Calculated properties

compound & system & method & remark & log10 of the uptake rate ratio of Ru(0001) to SiOCH at 250 °C \\
\hline
bare Ru(0001) versus methylated amorphous SiO2 (a model of SiOCH), with 2.8 Si-CH3 and 1.4 OH per nm² & initial uptake of (2,4-dimethylpentadienyl)(ethylcyclopentadienyl)ruthenium after the inhibitor butylphosphonic acid (100 Pa; a layer with a one-molecule gap in each cell wherever it stays, which leaves SiOCH with none), precursor at 10 Pa & transition-state theory on optB88-vdW//r2SCAN+rVV10 (no better than guessing on published processes) & r2SCAN+rVV10 missed its lab check on sticking probabilities; first steps on ideal surfaces, not a film's selectivity; one patch of a glass that a learned potential made; the slab may have a lower form; this approach missed its lab check on selectivity; uptake on Ru(0001) is rough; uptake on SiOCH may be too low & -19.3 \\